## amorphous Ga-Zn oxide (Ga:Zn = 5:1), O atom (bonded to 3 Ga; 2.80 Å from the defect) at an O vacancy (charge 0; the missing O was bonded to 2 Ga and 1 Zn; nearest metals Ga at 1.2 Å, Ga at 1.6 Å, Zn at 2.5 Å, Ga at 3.1 Å and Ga at 3.3 Å)
HSE06 on r²SCAN geometries results
remark: such values missed their lab check; a learned potential made the glass
quadrupole coupling C_Q of ¹⁷O: 6.44 MHz